Calculated properties

r2SCAN+D3(BJ)-ATM gives In6PAs5 (C222) a conduction-band effective mass of 0.02 m_0.

PBEsol gives In2Al5As7 (I-4m2) a hole effective mass (harmonic mean over directions) of 0.181 m_0, a VRH shear modulus G of 35.11 GPa, a Hill-averaged Young's modulus of 89.73 GPa, an elastic stiffness c11 of 122.0 GPa and an elastic stiffness c12 of 29.35 GPa.

r2SCAN predicts that ScTiCo2 (Cmmm) (remark: doubtful) has an average volume per atom of 14.4 Å³ per atom.

r2SCAN predicts that Mg2ZrO4 (C2/m) has a calculated Eg^dir of 4.463 eV.